Calculated properties

crystal  symmetry  functional  remark  result
LaLu3S6  P21/m  a calculation of effective masses (r2SCAN on HSE06's structure, without spin-orbit coupling)  -  energy separation between the highest and second-highest valence bands at the VBM k-point 0.46 eV
Bi1 Mn1 O5 V1  P$\bar{1}$  r2SCAN, with faces that a learned potential relaxed and DFT didn't  -  nanoparticle formation energy ΔE$_{f}$ at a size of 5 nm, using slab models relaxed only with a machine-learned interatomic potential -2.029 eV per atom
L11 PtCu (01$\bar{1}$2)  R$\bar{3}$m  RPBE  on (01−12), next to Pt  RPBE energy of H$_{2}$ fragments coadsorbed on neighboring sites -0.94 eV
Co2PS3  P21  r2SCAN  -  maximum on-site magnetic moment 0.89 Bohr magnetons; saturation magnetisation μ_0M_s 0.14 T; magnitude of the spin polarisation of the Fermi-level density of states 100 %; magnetic energy difference ΔE = E$_{other}$ − E$_{FM}$ (lowest-energy other order) 15 meV per magnetic atom
N5 Sc4 Ti1  R$\bar{3}$m  r2SCAN+rVV10  -  mass density 4.55 g/cm³; ΔE vs. competing phases 5 meV/atom; E$_{coh}$ 6.79 eV per atom; total density of states (TDOS) at E$_{F}$ 0.15 per eV per atom
Fe13 O15  P$\bar{1}$  r2SCAN+U  -  maximum on-site magnetic moment 3.95 Bohr magnetons; saturation magnetisation μ_0M_s 0.00 T; magnetic energy difference ΔE = E$_{other}$ − E$_{FM}$ (lowest-energy other order) -65 meV per magnetic atom
Sb14 Se8 Te13  R$\bar{3}$  r2SCAN+rVV10  -  modulus of rigidity 20 GPa; modulus of elasticity in tension 49 GPa
Zn3In2Se6  R3  an optimally tuned hybrid with spin-orbit coupling  -  calculated band gap E$_{g}$ 2.3 eV
Ag3 Sn1 Te4 (100)  I$\bar{4}$2m  r2SCAN  -  surface energy σ 0.3 J m-2
Cu1 Ta1 (001)  P4/nmm  r2SCAN  -  workfunction 3.7 eV
Li1 Nd1 O2  P2$_{1}$/c  HSE06  4f levels left out  calculated E$_{g}$^dir 5.39 eV
Cu2 O5 Sr3 (001)  Immm  RPBE  -  RPBE adsorption energy of O 2.41 eV; RPBE adsorption energy of Cl -0.38 eV; difference in energy of adsorption (O minus Cl) at the GGA-RPBE level 2.80 eV
antiperovskite Lu$_{3}$InN  -  r2SCAN  -  formation energy from the elements -1.1 eV per atom
Ba1 Bi1 In1  P3m1  r2SCANh  -  formation energy from the elements -0.8 eV per atom
Ga2 Sb1 Te3 (010)  Immm  RPBE  relaxed again to a volume 9% larger than its try's  RPBE adsorption energy of CO -0.01 eV
O9 Ta2 Zn4  P$\bar{3}$c1  r2SCAN  -  modulus of rigidity 57 GPa; modulus of elasticity in tension 155 GPa